First-principles data

r2SCAN+rVV10 predicts that an SnS-type monolayer of GeS (at +4% strain along the armchair axis with the other axis held, uniform polarization reversal at fixed lattice, s is the path length over all atoms) (remark: not checked against measurements) has a metal-atom polar displacement along the armchair axis (s = 0.22 Å) of 0.69 Å, a metal-atom polar displacement along the armchair axis (s = 0.49 Å) of 0.53 Å, a metal-atom polar displacement along the armchair axis (s = 0.82 Å) of 0.29 Å, a metal-atom polar displacement along the armchair axis (s = 1.38 Å) of 0.02 Å and a metal-atom polar displacement along the armchair axis (s = 1.79 Å) of 0.00 Å.